With PBEsol, we obtain for ordered Si$_{0.5}$Sn$_{0.5}$ [P6$_{3}$mc, No. 186] (under 2 GPa pressure) a calculated band gap of 0.40 eV.
Calculations on tungsten trisulfide [Pm$\bar{3}$m, No. 221] with PBEsol yield a density of states within about 0.2 eV of the Fermi level of 0.622 states/eV per atom and a mean Fermi velocity of 5.416 10⁵ m/s.
Calculations on ordered HfSe$_{0.5}$Te$_{1.5}$ [Pm, No. 6] with r2SCAN (remark: doubtful) yield a density of states within about 0.2 eV of the Fermi level of 0.070 states/eV per atom.
Calculations on CaI2 [Pnnm] with PBEsol+D3(BJ) yield a volume of 37.6 Å³ per atom.